First-principles data

Crystal; System; Functional; Remark; Result
S at the (11-22)[1-100] symmetric tilt grain boundary in hcp Ru; one solute atom per 0.95 nm²; DFT-PBEsol; the same calculation in r2SCAN missed its lab check; segregation energy from a substitutional site in bulk Ru (negative if bound) (most stable site) -0.87 eV
elementary step H2O* → OH* + H* on the Al/Cu-terminated θ-CuAl2(101) surface; -; RPBE//rev-vdW-DF2; not checked against measurements; reaction energy (each species adsorbed separately) -0.80 eV